| Compound | Symmetry | Case | Theory | Remark | Result |
|---|---|---|---|---|---|
| tetragonal silicon(IV) oxide (SiO$_2$) | No. 92 | tetragonal α-cristobalite, [100] shear on (010) planes, relaxed in all other stresses | RPBE | not checked against measurements; in r2SCAN an instability sets in before the peak; the crystal gives way abruptly | engineering shear strain γ at the ideal shear strength 56.9 % |
| zinc-blende ZnS | - | Co interstitial ($\mathrm{Co_{i}}$) | G₀W₀@r²SCAN + r²SCAN relaxation energies | a lower state may be missing; less sure for a partly filled d or f shell; a charge may not be stable; the host's gap may be too narrow; not converged with the cell's size; not checked against measurements | (0/−) CTL above the VBM 3.74 eV |
| hexagonal pentatitanium trisilicide (Ti$_5$Si$_3$) | No. 193 | Be diffusion by exchange with a vacancy, on the Ti sublattice, in a pair with one Ti vacancy | RPBE on r²SCAN geometries | not checked against measurements | solute–vacancy binding enthalpy at 0 K (positive when the pair is bound) 0.07 eV |
| indium zinc oxide (amorphous, 1 In per 2 Zn) | - | In atom (bonded to 6 O; 3.45 Å from the defect) at interstitial H (charge -1; as H on metal; nearest metals In at 1.9 Å, In at 2.0 Å, Zn at 2.8 Å, In at 2.9 Å and Zn at 3.1 Å) | HSE06 on r²SCAN geometries | such values missed their lab check, which had only other elements; a learned potential made the glass; usually not the lowest form at this charge | ¹¹⁵In NMR quadrupolar coupling parameter C_Q -154 MHz |
| gas-phase dissociative ionization e⁻ + Zr(NMe2) → Zr + NMe2⁺ (rearranged) + 2 e⁻ | - | - | B2GP-PLYP-D3(BJ)//ωB97X-D3(BJ) | not checked against measurements; a ground state's spin is unsure; an atom's spin-orbit lowering may be too small | 0 K thermochemical limit for the reaction 9.27 eV |
| the reaction Cu(P(CH3)3)(acac)(g) + 3 Al(C2H5)3(g) → CuAl2(s) + Al(C2H5)2(acac)(g) + P(CH3)3(g) + 7/2 C2H4(g) + 7/2 C2H6(g) | - | acac: acetylacetonate | ωB97M-V with measured sublimation enthalpies and rev-vdW-DF2's formation energy of the solid | this method missed its lab check | reaction enthalpy ΔH at T = 298 K -2.23 eV |
| cubic scandium sesquioxide | - | Si interstitial ($\mathrm{Si_{i}}$) | DFT-HSE06 | - | shortest Si–O separation, defect charge +1 1.70 Å |
| reaction ZrCp2Cl2* → ZrCpCl2* + (Cp)* on Al-terminated D023-ZrAl3(110) | - | - | rev-vdW-DF2 | this method missed its lab check; DFT didn't follow the whole path | reaction barrier measured from the adsorbed reactant 1.18 eV; E$_{TS}$ relative to the gas-phase reactant 0.19 eV |
| an O vacancy with added S near the interface of SiO2 on Si(001) (model 2) | - | 0.8 Å into the Si from interface 1 | DFT-HSE06 | one site in one model | net spin polarization N↑ − N↓ in charge state 0 0.00 Bohr magnetons; S–Si bond length, the shortest bond of the S atom, in charge state 0 2.145 Å; atomic charge of S in the intrinsic atomic orbital basis, charge state 0 -0.39 e |
| gallium zinc oxide (amorphous, 2 Ga per 1 Zn) | - | Zn atom (bonded to 4 O; to 5 O without the defect; 2.12 Å from the defect) at an O vacancy (charge 0; the missing O was bonded to 2 Ga and 1 Zn; nearest metals Ga at 1.4 Å, Ga at 1.5 Å, Zn at 2.1 Å, Zn at 3.1 Å and Ga at 3.1 Å) | DFT-r2SCAN | not checked against measurements; a learned potential made the glass; with the core hole its sign may differ | Zn 1s XPS binding energy shift (initial-state approximation) referenced to the mean of all Zn sites in the defect-free film 0.60 eV; Zn 1s BE shift (initial state only, same atom, defective minus pristine) 0.41 eV |
| am-In$_2$O$_3$ | - | In atom (with a share of the trapped electrons; neighbours O at 2.10, 2.16, 2.16 and 2.58 Å; nearest metal In at 2.75 Å; 3.05 Å from the defect) at interstitial H (charge -1; as a hydroxyl; nearest metals In at 2.6 Å, In at 2.7 Å, In at 2.7 Å, In at 2.9 Å and In at 2.9 Å) | HSE06 ΔSCF on r²SCAN geometries | not checked against measurements; a learned potential made the glass; metals trap two of the electrons, and in HSE06 such forms are almost never as stable as charge +1; includes a lasting rearrangement of the glass; without the cell's charged background, about 0.2 eV higher per unit of positive charge | In 3d core-level binding energy shift relative to the In average in the defect-free film -0.41 eV |
| rock-salt Zn$_{0.67}$Mg$_{0.33}$O with 8.33% In substitution and 4.17% compensating cation vacancies (both per cation site) | - | zero stress, one Zn$_{26}$Mg$_{16}$In$_4$O$_{48}$ special quasirandom structure (SQS) | HSE06 on r²SCAN+rVV10 geometries | the same calculation in r2SCAN+rVV10 missed its lab check | energy difference from the wurtzite phase, E − E$_{wurtzite}$ 46.4 meV per formula unit |